Within r2SCAN, hexagonal PuMnGe (P6_3/mmc, hexagonal) is found to have a principal component of the electric field gradient at the manganese site of 6.35 ×10²¹ V/m², a η of the EFG at Mn of 0.00, a Mn quadrupolar coupling magnitude of 50.7 MHz, a max. NQR freq. (Mn) of 15.2 MHz, a principal component of the electric field gradient at the germanium site of 5.88 ×10²¹ V/m² and a η of the EFG at Ge of 0.00. Within r2SCAN+U+rVV10, triclinic NaTl2TiCl6 (P-1, triclinic) is found to have a principal component of the electric field gradient at the titanium site of 8.56 ×10²¹ V/m², a η of the EFG at Ti of 0.19, a Ti quadrupolar coupling magnitude of 51.1 MHz and a max. NQR freq. (Ti) of 10.9 MHz. Within r2SCAN+U, monoclinic MgVSiO5 (Cc, monoclinic) is found to have a principal component of the electric field gradient at the magnesium site of 1.90 ×10²¹ V/m², a η of the EFG at Mg of 0.49, a Mg quadrupolar coupling magnitude of 9.14 MHz, a max. NQR freq. (Mg) of 2.63 MHz, a principal component of the electric field gradient at the vanadium site of 5.80 ×10²¹ V/m² and a η of the EFG at V of 0.44. Within r2SCAN+rVV10, CH3NdO7S (P43) is found to have a principal component of the electric field gradient at the carbon site of 4.49 ×10²¹ V/m², a η of the EFG at C of 0.56, a principal component of the electric field gradient at the sulfur site of 0.85 ×10²¹ V/m², a η of the EFG at S of 0.69, a S quadrupolar coupling magnitude of 1.43 MHz and a max. NQR freq. (S) of 0.769 MHz.